Calculations on Zr6AuIn [Fm-3m] with DFT (r2SCAN) yield a calculated density of 8.26 g/cc, an energy relative to competing phases of 53 meV atom⁻¹, a cohesive energy per atom of 5.28 eV per atom and an electronic density of states at the Fermi level N(E<sub>F</sub>) of 0.81 per eV per atom.